Simulation summary

Crystal & Symmetry & Case & Theory & Electronic density of states near the Fermi level (within about 0.4 eV) [states/eV per atom] \\
\hline
MoSi8W3 & P4/mmm, tetragonal & neutral missing tungsten atom (V_W) (site 1 of 2), 48-atom cell & DFT (PBEsol) & 0.173 \\
AlCu4Ta & F-43m, cubic & - & DFT (PBEsol) & 0.709 \\
Ti5Sn3 & P63/mcm & - & BLYP & 0.969 \\
In3Ni2 & P-3m1, trigonal & yttrium at the indium position (Y_In) (6-fold site), 5.56% Y & hybrid DFT (HSE06) & 0.270 \\